PET-OMat-S+D3(BJ) (machine-learned potential) gives LiRbNa2Se2 (space group P4mm) a lowest optical-branch frequency at the BZ center (negative for an imaginary mode) of -96.64 cm-1. r²SCAN predicts that Cd<sub>5</sub>S<sub>2</sub>Se<sub>3</sub> (space group R3m) (remark: without LO-TO splitting) has a top zone-centre optical mode of 289 cm-1. r²SCAN gives Cu<sub>2</sub>TaMg (space group P4/mmm) a crystallographic density D<sub>x</sub> of 9.280 g/cm3, a mean nearest-neighbor separation of 2.713 angstrom, an a-axis length of 2.874 angstrom, a cell length c of 7.201 angstrom and a mean bond length between the Cu site and its 14 nearest neighbours of 2.887 angstrom. PBEsol predicts that Au<sub>5</sub>Pt (space group C2/m) (under 4 GPa) has a lowest optical-branch frequency at the BZ center (negative for an imaginary mode) of 65.87 cm-1.